DFT results

- Ca3PbH2 [Cmcm], (110) surface, 6.9 Å film: GGA-PBEsol (remark: doubtful) work function φ 2.98 eV
- Ca2AuO2Br [R-3m], (11-20) surface, 9.4 Å film: HSE electron affinity χ 1.63 eV
- copper(II) tantalate [P-1], (001) surface plane, 17.8 Å film: r²SCAN (remark: not the ground state) magnetization M 0.11 μ_B/atom
- Ba2SnTe3 [C2/c]: PET-MAD-S 1.6 (machine-learned potential) enthalpy of formation -1.49 eV atom⁻¹